Task: estimate the r²SCAN shifted to the HSE06 gap result for FrLiCdO2 (C2/m).
Answer: refractive index at 589 nm at 18° to the c axis 1.98, n(589 nm) at 29° from the a axis 2.10 and RI at 589 nm (along b) 2.10

Q: What does r²SCAN+U shifted to the HSE06 gap give for triclinic Sr₂CoMoO₆ (P-1, No. 2)?
A: The principal refractive index at 589 nm (35° from b) is 2.48, the refractive index at 589 nm at 7° to the c axis is 2.49 and the n(589 nm) at 53° from the a axis is 2.50.